{"compound": "monoclinic In2Ga4Sn3", "space_group": "C2/m", "method": "DFT (r2SCAN)", "4p orbital population per Ga atom (occupied states)": 2.0, "occupied Ga 4p band center relative to the Fermi level [eV]": -3.83, "5s orbital population per Sn atom (occupied states)": 1.5, "occupied Sn 5s band center relative to the Fermi level [eV]": -6.68, "5p orbital population per Sn atom (occupied states)": 2.3, "occupied Sn 5p band center relative to the Fermi level [eV]": -3.06}
{"compound": "orthorhombic Ba2Rh3Bi4", "space_group": "Fmmm", "method": "r2SCAN+rVV10", "magnitude of the spin contribution to the rhodium magnetic moment in the presence of SOC [Bohr magnetons]": 0.24, "net spin moment with SOC [μB per formula unit]": 0.76}
{"compound": "orthorhombic AgAuSnSe4", "space_group": "Imma", "method": "r2SCAN+rVV10", "Ag 4d partial density of states at the Fermi level per eV per Ag atom": 0.067, "Au 5d partial density of states at the Fermi level per eV per Au atom": 0.37, "Sn 5s partial density of states at the Fermi level per eV per Sn atom": 0.032, "Sn 5p partial density of states at the Fermi level per eV per Sn atom": 0.030, "Se 4p partial density of states at the Fermi level per eV per Se atom": 0.34}
{"compound": "C13H15Cl2NO3Ru", "space_group": "P-1", "method": "r2SCAN+rVV10", "electron effective mass at 14° from the a axis [m0]": 6.1, "me* at 13° from the (010) plane normal [m0]": 11, "conduction-band effective mass at 3° from the normal to the (001) plane [m0]": 23}